{"compound": "calcium and silicon co-doped Al₀.₇₅Sc₀.₂₅N, rocksalt phase, at 4.17% and 4.17% of the cation sites, respectively", "system": "unstressed, disorder represented by a single Al₃₂Sc₁₂Si₂Ca₂N₄₈ quasirandom cell", "method": "LDA", "remark": "the same calculation in HSE06 missed its lab check", "theoretical E_gap (counting any defect levels) [eV]": 1.21}
{"compound": "cleavage of fluorine from surface-bound SiHF₂, with SiHF and F both staying adsorbed, on Mo₅Si₃(110) terminated by silicon", "method": "RPBE//rev-vdW-DF2", "activation barrier relative to the adsorbed reactant [eV]": 1.10}
{"compound": "Ca₂Pt₂Cd", "space_group": "No. 71", "method": "r²SCAN + SOC", "remark": "not checked against measurements", "product of bulk resistivity and electron mean free path for current along a, with constant mean free path [×10⁻¹⁶ Ω m²]": 12.2, "product of bulk resistivity and electron mean free path for current along b, with constant mean free path [×10⁻¹⁶ Ω m²]": 16.3, "ρ₀λ product along c (constant mean free path approximation) [×10⁻¹⁶ Ω m²]": 23.0, "direction-averaged ρ₀λ product (constant mean free path approximation) [×10⁻¹⁶ Ω m²]": 16.0}
{"compound": "Hacac adsorbed on Al-terminated Ni2Al3(10-11)", "system": "Hacac: acetylacetone (enol)", "method": "detailed balance with unit sticking on r²SCAN+rVV10//rev-vdW-DF2", "remark": "the same calculation in rev-vdW-DF2 missed its lab check on binding energies", "log10(kd/s⁻¹) for desorption at 200 °C": -12.7, "log10(kd/s⁻¹) for desorption at 300 °C": -7.1, "log10(kd/s⁻¹) for desorption at 400 °C": -3.2}
{"compound": "amorphous ternary oxide containing gallium and zinc in a mole ratio of 1 to 5", "system": "H atom (neighbours Ga at 1.64 Å (which has 3 O), Ga at 1.73 Å (3 O); nearest O at 2.31 and 2.55 Å) at an O vacancy holding one H (charge 0; as H on metal; the missing O was bonded to 2 Ga and 1 Zn; nearest metals Ga at 1.9 Å, Ga at 2.1 Å, Zn at 2.5 Å, Zn at 2.8 Å and Zn at 2.8 Å)", "method": "LAK on r²SCAN geometries", "remark": "not checked against measurements; a learned potential made the glass; it may ionize in a larger cell; this form is never the stable one in HSE06", "isotropic hyperfine coupling a_iso(¹H) [MHz]": 5.5, "smallest-magnitude principal value of the ¹H hyperfine tensor [MHz]": 4.4, "A_mid(¹H) (hyperfine principal value of intermediate magnitude) [MHz]": 4.6, "strongest principal hyperfine coupling to the hydrogen-1 nucleus [MHz]": 7.4}
{"compound": "first intermediate in the aqueous cleavage of the Si-P bond of SiH2(OH)-PH2 (a cluster model of phosphorus-doped silicon) by F⁻ with NH4⁺", "system": "3 further explicit waters, etchant at 1 mol/L, its parts already together, associative path; at this point: adduct", "method": "ωB97M-V/SMD//B3LYP-D4", "Si–P(leaving group) Wiberg bond index": 0.89, "IAO partial charge of the central Si [e]": 1.06, "charge of the departing P atom in the intrinsic atomic orbital basis [e]": -0.22, "WBI(Si–F, new bond)": 0.37}
{"compound": "C", "space_group": "Fd-3m", "system": "Be on C's site next to a vacancy of C, net spin 1 μB at charge -1 and 2 μB at charge -2", "method": "DD-r²SCAN", "remark": "such values missed their lab check", "emission linewidth at 0 K for electron capture by the -1 charge state [eV]": 0.26, "emission linewidth at 0 K for hole capture by the -2 charge state [eV]": 0.06}
{"compound": "reaction Al(C2H5)2(Cp)* → Al(C2H5)(Cp)* + C2H5* on Al/Cu-terminated η2-CuAl(001) (axes b < c < a)", "method": "harmonic transition-state theory on optB88-vdW//rev-vdW-DF2", "remark": "the same calculation in rev-vdW-DF2 missed its lab check on barriers", "300 °C reverse rate constant per site at unit coverages, log10(k/s⁻¹)": 8.3, "common logarithm of the reaction probability per molecule striking the surface from the gas at 300 °C": 0.0}